Simulation summary

Formula; Space group; System; Theory; Remark; Result; observed
indium gallium nitride InGaN2; R-3m; (10-10) surface plane, 4.6 Å thick; DFT (r2SCAN); doubtful: it includes the strain energy of another functional's geometry; surface energy 1.63 J/m²; -
Al2CS; P3m1; -; r2SCAN+D3(BJ); doubtful: it includes the strain energy of another functional's geometry; formation energy -0.64 eV per atom; -
titanium niobium silicide TiNbSi4; Amm2; neutral V_Nb defect, supercell size: 30 atoms; DFT-PBE; -; density of states within about 0.4 eV of the Fermi level 0.318 states/eV per atom; -
zinc mercury sulfide Zn5HgS6; Pm; -; MACE-MPA-0+D3(BJ) (machine-learned potential); -; volume 20.5 Å³ per atom; -
SnPbGe2; Pmn21; (100) surface, 6.6 Å film; DFT-PBEsol; -; surface energy 0.65 J/m²; -
Pd2SiGe; Pmc2_1; -; MS2; doubtful: it includes the strain energy of another functional's geometry; energy of mixing from PdSi and PdGe in the Pnma structure 12.74 meV/atom; -
GeSb2Se2Te2; R3m; -; r2SCAN+rVV10; doubtful; mean electron effective mass 0.14 electron masses; -
Ga7AlP2As6; R3; neutral V_As defect (next to 1 Al and 3 Ga), 32-atom cell, chemical potentials of the pure elements; PET-MAD-S 1.6+D3(BJ) (machine-learned potential); -; formation energy 2.64 eV; -
MgAg3 intermetallic; I4/mmm; (100) surface plane, 8.1 Å thick; DFT-PBEsol; -; surface energy 1.11 J/m²; -
TaWO4; Cmmm; Br substituting for O (next to 2 Ta and 1 W), 6.25% Br; DFT (r2SCAN); doubtful: a reported test of magnetic order or of stability may not show what is said of it; density of states within about 0.4 eV of the Fermi level 0.429 states/eV per atom; -
BSbO4(110) surface; I4_1/amd; 6.7 Å thick; r2SCAN+D3(BJ)-ATM; -; ionization potential 8.45 eV; -
hexagonal Li3P(10-10) surface; -; 14.6 Å thick; DFT-PBEsol; -; surface energy 1.51 J/m²; -
zinc tungsten oxide ZnWO4; P2/c; (001) surface plane, 10.0 Å thick; DFT-PBEsol; -; electron affinity 4.79 eV; -
GdSc4In3O12; P3m1; -; DFT-PBE; -; net magnetic moment 0.35 μB per atom; -
tungsten nitride WN; P6_3mc; (10-10) surface plane, 5.0 Å thick; DFT (LDA); -; work function 5.18 eV; WN (phase not stated): work function 5 eV
γ-InSe; -; two-dimensional crystal, 1 ML; LDA (VWN); -; hole mass (harmonic mean over directions) 3.613 m_e; -
AlB2-type YB2; -; biaxially strained by -1% in the (0001) plane; LDA (VWN); -; density of states within about 0.4 eV of the Fermi level 0.366 states/eV per atom; -
TaSiC2; R3m; (11-20) surface, 6.4 Å film; DFT-PBE; -; theoretical smallest direct gap 0.399 eV; -
Ga4PAs3; R3m; Si_Ga defect (site 4 of 4), -0.5% (0001) biaxial strain ({111} of the parent cubic lattice), 1 out of 16 replaced; SevenNet-0+D3(BJ) (machine-learned potential); -; substitution energy 0.49 eV; -
sodium lithium vanadium oxide Na3LiV4O12; C2; -; DFT-PBEsol; -; "mean distance from Na to its 6 nearest neighbours 2.426 Å; mean distance from Li to its 6 nearest neighbours 2.223 Å"; -
ZrTiNbN3; Imm2; (010) surface, 6.6 Å film; DFT-PBEsol; -; "mean distance to the nearest neighbour 2.106 Å; distance between the film's outermost nuclei 4.591 Å; shortest distance between two atoms 2.002 Å"; -
W4Mo; C2/m; (100) surface, 19.3 Å film; DFT-PBEsol; -; density of states within about 0.2 eV of the Fermi level 0.601 states/eV per atom; -
ZrTa intermetallic; Cmmm; -; DFT-PBEsol; -; "density of states at the Fermi level 1.703 states/eV per atom; mean Fermi velocity 4.189 10⁵ m/s"; -
TaCo3 intermetallic; R-3m; (0001) surface plane, 10.3 Å thick; DFT-PBEsol; -; work function 5.01 eV; -
yttrium niobium oxide YNbO4; P2/c; (001) surface plane, 7.9 Å thick; DFT (LDA); -; electron affinity 3.84 eV; -
Fe2SbAsS2; P21; -; PET-OMat-S (machine-learned potential); -; volume 15.6 Å³ per atom; -
TiNbCN; P4/mmm; -; PET-MAD-S 1.6 (machine-learned potential); without LO-TO splitting; highest zone-center phonon frequency 541 cm⁻¹; -
lead selenide PbSe; -; (001) surface slab, roughly 9 angstroms thick; DFT (LDA); -; ionization potential 4.77 eV; -
Al4As3P; P-43m; -; RPBE; -; bulk modulus 67 GPa; -
W2Se3Te; P3m1; P_Te defect, site fraction 1/4; r2SCAN+rVV10; doubtful: the moment doesn't fit the electron count, so bands are partly filled on this k-mesh; "net spin moment of the cell 0.875 μB; largest spin moment on one atom 0.120 μB"; -
In2SeS; P-3m1; sheet, 2 layers; HSE06@PBE; -; theoretical smallest direct gap 1.946 eV; -
SnPb2GeSe4; P4/mmm; -; DFT-PBEsol; -; volume 26.4 Å³ per atom; -